DFT results

Task: estimate the r²SCAN+rVV10, against HSE06's band edges result for an interstitial hydrogen atom (H_i) in In2Ga7AlAs10 (space group P1).
Answer: min(E_T − E_V, E_C − E_T) for the deepest defect level 0.62 eV, donor ionization energy ΔE_D from the conduction band edge 0.62 eV, acceptor charge transition level referenced to the VBM 0.72 eV and formation energy of interstitial H⁺ with the Fermi level at the valence band maximum 1.34 eV